amorphous In-Ga-Zn oxide (In:Ga:Zn = 2:3:1), Ga atom (bonded to 5 O; 2.61 Å from the defect) at an O vacancy (charge +2; the missing O was bonded to 1 In, 1 Ga and 1 Zn; nearest metals Zn at 2.3 Å, In at 2.4 Å, Ga at 2.6 Å, In at 3.0 Å and In at 3.2 Å) by r²SCAN (remark: not checked against measurements; a learned potential made the glass; includes a lasting rearrangement of the glass; without the cell's charged background, about 0.2 eV higher per unit of positive charge; with the core hole its sign may differ) => initial-state Ga 1s binding-energy shift (relative to its element's mean in the defect-free film) 0.41 eV, initial-state Ga 1s binding-energy shift (relative to the same atom without the defect) 0.06 eV
non-crystalline In–Ga–Zn oxide with [In]:[Ga]:[Zn] = 3:2:1, Ga atom (bonded to 4 O; 3.24 Å from the defect) at interstitial H (charge +1; as a hydroxyl; nearest metals In at 2.5 Å, Zn at 2.5 Å, Zn at 2.8 Å, In at 2.9 Å and In at 3.0 Å) by r²SCAN (remark: not checked against measurements; a learned potential made the glass; without the cell's charged background, about 0.2 eV higher per unit of positive charge; with the core hole its sign may differ) => initial-state Ga 1s binding-energy shift (relative to its element's mean in the defect-free film) 0.02 eV, initial-state Ga 1s binding-energy shift (relative to the same atom without the defect) 0.07 eV
amorphous In-Ga oxide (In:Ga = 1:5), Ga atom (bonded to 4 O; 3.66 Å from the defect) at an O vacancy holding two H (charge +2; as one H on metal and a hydroxyl; the missing O was bonded to 3 Ga; nearest metals Ga at 1.8 Å, Ga at 2.1 Å, Ga at 2.1 Å, Ga at 3.1 Å and Ga at 3.6 Å) by r²SCAN (remark: not checked against measurements; a learned potential made the glass; without the cell's charged background, about 0.2 eV higher per unit of positive charge; with the core hole its sign may differ) => initial-state Ga 1s binding-energy shift (relative to its element's mean in the defect-free film) 0.15 eV, initial-state Ga 1s binding-energy shift (relative to the same atom without the defect) 0.00 eV
non-crystalline In–Ga–Zn oxide with [In]:[Ga]:[Zn] = 1:4:1, Ga atom (bonded to 4 O; 3.35 Å from the defect) at an O vacancy with one H 2.0 Å away (charge -1; as H on metal; the missing O was bonded to 1 In and 2 Ga; the metals nearest to the vacant site are Ga at 1.5 Å, In at 1.6 Å, Ga at 2.3 Å, Ga at 3.3 Å and Zn at 3.6 Å) by r²SCAN (remark: not checked against measurements; a learned potential made the glass; metals trap two of the electrons, and in HSE06 such forms are almost never as stable as charge +1; without the cell's charged background, about 0.2 eV higher per unit of positive charge; with the core hole its sign may differ) => initial-state Ga 1s binding-energy shift (relative to its element's mean in the defect-free film) 0.19 eV, initial-state Ga 1s binding-energy shift (relative to the same atom without the defect) -0.11 eV
non-crystalline In–Ga–Zn oxide with [In]:[Ga]:[Zn] = 2:1:1, Ga atom (bonded to 4 O; 3.14 Å from the defect) at interstitial H (charge -1; as a hydroxyl; nearest metals Ga at 2.4 Å, In at 2.5 Å, Ga at 2.7 Å, Zn at 2.7 Å and In at 2.7 Å) by r²SCAN (remark: not checked against measurements; a learned potential made the glass; metals trap two of the electrons, and in HSE06 such forms are almost never as stable as charge +1; includes a lasting rearrangement of the glass; without the cell's charged background, about 0.2 eV higher per unit of positive charge; with the core hole its sign may differ) => initial-state Ga 1s binding-energy shift (relative to its element's mean in the defect-free film) -0.32 eV, initial-state Ga 1s binding-energy shift (relative to the same atom without the defect) -0.12 eV
amorphous oxide of In and Ga in the atomic ratio 1:2, Ga atom (bonded to 4 O; 2.44 Å from the defect) at interstitial H (charge -1; as a hydroxyl; nearest metals Ga at 2.4 Å, Ga at 2.5 Å, Ga at 2.6 Å, Ga at 2.6 Å and In at 2.8 Å) by r²SCAN (remark: not checked against measurements; a learned potential made the glass; metals trap two of the electrons, and in HSE06 such forms are almost never as stable as charge +1; includes a lasting rearrangement of the glass; without the cell's charged background, about 0.2 eV higher per unit of positive charge; with the core hole its sign may differ) => initial-state Ga 1s binding-energy shift (relative to its element's mean in the defect-free film) -0.61 eV, initial-state Ga 1s binding-energy shift (relative to the same atom without the defect) -0.19 eV
amorphous oxide of Ga and Zn in the atomic ratio 1:5, Ga atom (with a share of the trapped electrons; neighbours O at 1.88, 1.88 and 1.99 Å; nearest metal Zn at 2.50 Å; 2.54 Å from the defect) at interstitial H (charge -1; as a hydroxyl; nearest metals Zn at 2.3 Å, Zn at 2.4 Å, Zn at 2.5 Å, Ga at 2.5 Å and Zn at 2.7 Å) by r²SCAN (remark: not checked against measurements; a learned potential made the glass; metals trap two of the electrons, and in HSE06 such forms are almost never as stable as charge +1; includes a lasting rearrangement of the glass; without the cell's charged background, about 0.2 eV higher per unit of positive charge; with the core hole its sign may differ) => initial-state Ga 1s binding-energy shift (relative to its element's mean in the defect-free film) 0.30 eV, initial-state Ga 1s binding-energy shift (relative to the same atom without the defect) 0.45 eV
non-crystalline In–Ga–Zn oxide with [In]:[Ga]:[Zn] = 1:2:1, Ga atom (bonded to 4 O; 2.77 Å from the defect) at interstitial H (charge +1; as a hydroxyl; nearest metals Ga at 2.4 Å, Ga at 2.8 Å, Ga at 2.8 Å, Zn at 2.8 Å and Ga at 2.9 Å) by r²SCAN (remark: not checked against measurements; a learned potential made the glass; includes a lasting rearrangement of the glass; without the cell's charged background, about 0.2 eV higher per unit of positive charge; with the core hole its sign may differ) => initial-state Ga 1s binding-energy shift (relative to its element's mean in the defect-free film) 0.05 eV, initial-state Ga 1s binding-energy shift (relative to the same atom without the defect) 0.15 eV
amorphous oxide of Ga and Zn in the atomic ratio 2:1, Ga atom (bonded to 4 O; 3.91 Å from the defect) at an O vacancy holding one H (charge +1; as H on metal; the missing O was bonded to 2 Ga and 1 Zn; nearest metals Ga at 1.9 Å, Zn at 2.0 Å, Ga at 2.5 Å, Ga at 2.5 Å and Zn at 3.5 Å) by r²SCAN (remark: not checked against measurements; a learned potential made the glass; includes a lasting rearrangement of the glass; without the cell's charged background, about 0.2 eV higher per unit of positive charge; with the core hole its sign may differ) => initial-state Ga 1s binding-energy shift (relative to its element's mean in the defect-free film) -0.05 eV, initial-state Ga 1s binding-energy shift (relative to the same atom without the defect) 0.11 eV
amorphous oxide of Ga and Zn in the atomic ratio 1:1, Ga atom (bonded to 4 O; 3.86 Å from the defect) at an O vacancy (charge +2; the missing O was bonded to 1 Ga and 2 Zn; nearest metals Zn at 1.9 Å, Ga at 2.4 Å, Zn at 2.4 Å, Ga at 2.7 Å and Zn at 2.8 Å) by r²SCAN (remark: not checked against measurements; a learned potential made the glass; without the cell's charged background, about 0.2 eV higher per unit of positive charge; with the core hole its sign may differ) => initial-state Ga 1s binding-energy shift (relative to its element's mean in the defect-free film) 0.20 eV, initial-state Ga 1s binding-energy shift (relative to the same atom without the defect) 0.34 eV
amorphous oxide of In and Ga in the atomic ratio 2:1, Ga atom (neighbours O at 1.80, 1.80, 1.86 and 1.88 Å; nearest metal In at 2.91 Å; 2.94 Å from the defect) at an O vacancy (charge +2; the missing O was bonded to 1 In and 2 Ga; nearest metals Ga at 2.6 Å, In at 2.7 Å, In at 2.9 Å, Ga at 2.9 Å and Ga at 3.5 Å) by r²SCAN (remark: not checked against measurements; a learned potential made the glass; includes a lasting rearrangement of the glass; without the cell's charged background, about 0.2 eV higher per unit of positive charge; with the core hole its sign may differ) => initial-state Ga 1s binding-energy shift (relative to its element's mean in the defect-free film) -0.23 eV, initial-state Ga 1s binding-energy shift (relative to the same atom without the defect) -0.41 eV
amorphous oxide of Ga and Zn in the atomic ratio 5:1, Ga atom (with a share of the trapped electrons; neighbours O at 1.84, 1.90 and 1.91 Å; nearest metal Ga at 2.44 Å; 4.29 Å from the defect) at interstitial H (charge -1; as a hydroxyl; nearest metals Ga at 2.2 Å, Zn at 2.5 Å, Ga at 2.5 Å, Ga at 2.7 Å and Ga at 3.1 Å) by r²SCAN (remark: not checked against measurements; a learned potential made the glass; metals trap two of the electrons; includes a lasting rearrangement of the glass; without the cell's charged background, about 0.2 eV higher per unit of positive charge; with the core hole its sign may differ) => initial-state Ga 1s binding-energy shift (relative to its element's mean in the defect-free film) -0.82 eV, initial-state Ga 1s binding-energy shift (relative to the same atom without the defect) -0.55 eV
a-InGaZnO4 model prepared by cooling at 3 K/ps, Ga atom (bonded to 6 O; 3.31 Å from the defect) at interstitial H (charge -1; as a hydroxyl; nearest metals Ga at 2.4 Å, Zn at 2.4 Å, In at 2.5 Å, In at 2.8 Å and Ga at 3.3 Å) by r²SCAN (remark: not checked against measurements; a learned potential made the glass; it may ionize in a larger cell; metals trap two of the electrons, and in HSE06 such forms are almost never as stable as charge +1; includes a lasting rearrangement of the glass; without the cell's charged background, about 0.2 eV higher per unit of positive charge; with the core hole its sign may differ) => initial-state Ga 1s binding-energy shift (relative to its element's mean in the defect-free film) -0.19 eV, initial-state Ga 1s binding-energy shift (relative to the same atom without the defect) -0.24 eV
amorphous oxide of In and Ga in the atomic ratio 1:1, Ga atom (bonded to 5 O; 2.92 Å from the defect) at interstitial H (charge -1; as H on metal; nearest metals In at 1.8 Å, Ga at 2.9 Å, Ga at 3.0 Å, Ga at 3.2 Å and Ga at 3.3 Å) by r²SCAN (remark: not checked against measurements; a learned potential made the glass; usually not the lowest form at this charge; without the cell's charged background, about 0.2 eV higher per unit of positive charge; with the core hole its sign may differ) => initial-state Ga 1s binding-energy shift (relative to its element's mean in the defect-free film) -0.36 eV, initial-state Ga 1s binding-energy shift (relative to the same atom without the defect) -0.15 eV
amorphous Ga2O3 (a-Ga2O3), Ga atom (with a share of the trapped electrons; neighbours O at 1.91, 1.95 and 2.01 Å; nearest metal Ga at 2.45 Å; 1.63 Å from the defect) at an O vacancy with one H 2.5 Å away (charge -1; as H on metal; the missing O was bonded to 3 Ga; the metals nearest to the vacant site are Ga at 1.1 Å, Ga at 1.6 Å, Ga at 2.5 Å, Ga at 3.1 Å and Ga at 3.4 Å) by r²SCAN (remark: not checked against measurements; a learned potential made the glass; metals trap two of the electrons; without the cell's charged background, about 0.2 eV higher per unit of positive charge; with the core hole its sign may differ) => initial-state Ga 1s binding-energy shift (relative to its element's mean in the defect-free film) 0.36 eV, initial-state Ga 1s binding-energy shift (relative to the same atom without the defect) -0.06 eV
non-crystalline In–Ga–Zn oxide with [In]:[Ga]:[Zn] = 1:3:2, Ga atom (bonded to 5 O; 3.84 Å from the defect) at interstitial H (charge +1; as a hydroxyl; nearest metals Zn at 2.3 Å, Ga at 2.3 Å, Zn at 2.8 Å, Ga at 2.9 Å and Ga at 3.0 Å) by r²SCAN (remark: not checked against measurements; a learned potential made the glass; includes a lasting rearrangement of the glass; without the cell's charged background, about 0.2 eV higher per unit of positive charge; with the core hole its sign may differ) => initial-state Ga 1s binding-energy shift (relative to its element's mean in the defect-free film) -0.24 eV, initial-state Ga 1s binding-energy shift (relative to the same atom without the defect) -0.02 eV
amorphous oxide of Ga and Zn in the atomic ratio 1:2, Ga atom (bonded to 4 O; 3.62 Å from the defect) at interstitial H (charge +1; as a hydroxyl; nearest metals Ga at 2.4 Å, Zn at 2.5 Å, Zn at 2.5 Å, Zn at 2.7 Å and Zn at 2.7 Å) by r²SCAN (remark: not checked against measurements; a learned potential made the glass; includes a lasting rearrangement of the glass; without the cell's charged background, about 0.2 eV higher per unit of positive charge; with the core hole its sign may differ) => initial-state Ga 1s binding-energy shift (relative to its element's mean in the defect-free film) 0.59 eV, initial-state Ga 1s binding-energy shift (relative to the same atom without the defect) 0.08 eV
non-crystalline In–Ga–Zn oxide with [In]:[Ga]:[Zn] = 1:3:6, Ga atom (bonded to 4 O; 3.96 Å from the defect) at an O vacancy holding one H (charge -1; as H on metal; the missing O was bonded to 1 Ga and 3 Zn; nearest metals Zn at 1.9 Å, Zn at 2.0 Å, Ga at 2.1 Å, Zn at 2.7 Å and Ga at 2.8 Å) by r²SCAN (remark: not checked against measurements; a learned potential made the glass; metals trap two of the electrons, and in HSE06 such forms are almost never as stable as charge +1; without the cell's charged background, about 0.2 eV higher per unit of positive charge; with the core hole its sign may differ) => initial-state Ga 1s binding-energy shift (relative to its element's mean in the defect-free film) -0.02 eV, initial-state Ga 1s binding-energy shift (relative to the same atom without the defect) -0.03 eV
amorphous In-Ga-Zn oxide (In:Ga:Zn = 4:1:1), Ga atom (bonded to 4 O; 3.93 Å from the defect) at an O vacancy (charge +2; the missing O was bonded to 4 In; nearest metals In at 2.2 Å, In at 2.4 Å, In at 2.5 Å, In at 2.7 Å and In at 3.6 Å) by r²SCAN (remark: not checked against measurements; a learned potential made the glass; without the cell's charged background, about 0.2 eV higher per unit of positive charge; with the core hole its sign may differ) => initial-state Ga 1s binding-energy shift (relative to its element's mean in the defect-free film) -0.02 eV, initial-state Ga 1s binding-energy shift (relative to the same atom without the defect) -0.05 eV
non-crystalline In–Ga–Zn oxide with [In]:[Ga]:[Zn] = 3:1:2, Ga atom (bonded to 4 O; 3.74 Å from the defect) at an O vacancy with one H 2.0 Å away (charge -1; as H on metal; the missing O was bonded to 3 In; the metals nearest to the vacant site are In at 1.7 Å, In at 1.7 Å, In at 2.2 Å, Ga at 3.6 Å and Ga at 3.6 Å) by r²SCAN (remark: not checked against measurements; a learned potential made the glass; metals trap two of the electrons, and in HSE06 such forms are almost never as stable as charge +1; without the cell's charged background, about 0.2 eV higher per unit of positive charge; with the core hole its sign may differ) => initial-state Ga 1s binding-energy shift (relative to its element's mean in the defect-free film) 0.46 eV, initial-state Ga 1s binding-energy shift (relative to the same atom without the defect) 0.12 eV
non-crystalline In–Ga–Zn oxide with [In]:[Ga]:[Zn] = 10:1:1, Ga atom (bonded to 4 O and 1 H; to 4 O without the defect; 1.83 Å from the defect) at an O vacancy with one H 3.3 Å away (charge -1; as H on metal; the missing O was bonded to 2 Ga and 1 Zn; the metals nearest to the vacant site are Ga at 1.6 Å, In at 2.0 Å, Ga at 2.2 Å, Zn at 3.3 Å and In at 3.7 Å) by r²SCAN (remark: not checked against measurements; a learned potential made the glass; it may ionize in a larger cell; metals trap two of the electrons, and in HSE06 such forms are almost never as stable as charge +1; includes a lasting rearrangement of the glass; without the cell's charged background, about 0.2 eV higher per unit of positive charge; with the core hole its sign may differ) => initial-state Ga 1s binding-energy shift (relative to its element's mean in the defect-free film) -0.31 eV, initial-state Ga 1s binding-energy shift (relative to the same atom without the defect) -0.03 eV
amorphous In-Ga-Zn oxide (In:Ga:Zn = 2:1:2), Ga atom (bonded to 5 O; 2.94 Å from the defect) at an O vacancy with one H 2.3 Å away (charge -1; as H on metal; the missing O was bonded to 2 In and 1 Zn; the metals nearest to the vacant site are In at 1.6 Å, In at 1.8 Å, Zn at 2.3 Å, Zn at 2.8 Å and Zn at 3.3 Å) by r²SCAN (remark: not checked against measurements; a learned potential made the glass; metals trap two of the electrons, and in HSE06 such forms are almost never as stable as charge +1; without the cell's charged background, about 0.2 eV higher per unit of positive charge; with the core hole its sign may differ) => initial-state Ga 1s binding-energy shift (relative to its element's mean in the defect-free film) -0.11 eV, initial-state Ga 1s binding-energy shift (relative to the same atom without the defect) 0.04 eV
amorphous In-Ga-Zn oxide (In:Ga:Zn = 5:1:6), Ga atom (bonded to 4 O; 3.74 Å from the defect) at an O vacancy holding one H (charge +1; as H on metal; the missing O was bonded to 4 Zn; nearest metals Zn at 1.9 Å, Zn at 1.9 Å, Zn at 1.9 Å, Zn at 2.2 Å and Ga at 3.4 Å) by r²SCAN (remark: not checked against measurements; a learned potential made the glass; without the cell's charged background, about 0.2 eV higher per unit of positive charge; with the core hole its sign may differ) => initial-state Ga 1s binding-energy shift (relative to its element's mean in the defect-free film) 0.47 eV, initial-state Ga 1s binding-energy shift (relative to the same atom without the defect) 0.07 eV